Simulation summary

compound  symmetry  method  result
Ba2ZnFe2F14  Pc  r2SCAN+U  V_zz(Zn) 1.76 ×10²¹ V/m²; η_Q(Zn) 0.96; Zn quadrupolar coupling constant C_Q (absolute value) 5.20 MHz; highest Zn NQR frequency 1.38 MHz
tetragonal CrAgAl2 intermetallic  #123  r2SCAN  V_zz(Cr) 3.71 ×10²¹ V/m²; η_Q(Cr) 0.00; Cr quadrupolar coupling constant C_Q (absolute value) 13.5 MHz; highest Cr NQR frequency 6.73 MHz; V_zz(Ag) 0.96 ×10²¹ V/m²; η_Q(Ag) 0.00
FeSe2O5  C2/c  r2SCAN+U  V_zz(Fe) 19.3 ×10²¹ V/m²; η_Q(Fe) 0.34; V_zz(Se) -36.9 ×10²¹ V/m²; η_Q(Se) 0.50
orthorhombic Cu2CdGeSe2S2  #42  r2SCAN  V_zz(Cu) 1.78 ×10²¹ V/m²; η_Q(Cu) 0.31; Cu quadrupolar coupling constant C_Q (absolute value) 9.45 MHz; highest Cu NQR frequency 4.80 MHz; V_zz(Cd) 4.79 ×10²¹ V/m²; η_Q(Cd) 0.05
orthorhombic tantalum tin antimonide Ta12Sn3Sb  #47  r2SCAN  V_zz(Sb) -0.67 ×10²¹ V/m²; η_Q(Sb) 0.63; Sb quadrupolar coupling constant C_Q (absolute value) 8.78 MHz; highest Sb NQR frequency 2.47 MHz
tetragonal TiVCu4Zn2 intermetallic  #123  r2SCAN  V_zz(Ti) -0.50 ×10²¹ V/m²; η_Q(Ti) 0.15; Ti quadrupolar coupling constant C_Q (absolute value) 3.00 MHz; highest Ti NQR frequency 0.641 MHz; V_zz(V) 1.42 ×10²¹ V/m²; η_Q(V) 0.54
monoclinic La2CuPN  #11  r2SCAN  V_zz(N) 1.33 ×10²¹ V/m²; η_Q(N) 0.48; N quadrupolar coupling constant C_Q (absolute value) 0.657 MHz; highest N NQR frequency 0.573 MHz
monoclinic sodium indium vanadium oxide Na3InV2O8  #12  r2SCAN  V_zz(In) -2.32 ×10²¹ V/m²; η_Q(In) 0.20; In quadrupolar coupling constant C_Q (absolute value) 43.4 MHz; highest In NQR frequency 7.21 MHz; V_zz(V) -1.05 ×10²¹ V/m²; η_Q(V) 0.23